DFT results

zinc-blende gallium arsenide, V_{As}–Hᵢ center, charge +2, atom: As with 4 Ga at 2.40 to 2.50 Å, 4.0 Å from the defect / HSE06 ΔSCF on r2SCAN geometries (remark: such values missed their lab check; one k-point can split like atoms by about 0.3 eV) / change in arsenic 3d binding energy from its perfect-crystal value: 0.62 eV